With SevenNet-l3i5 (machine-learned potential), we obtain for SrAu₂GeTe₄ (space group I222, #23) (remark: doubtful: it relaxed to a cell whose proportions differ from the given one's by over 8%) a formation energy per atom of -0.49 eV per atom.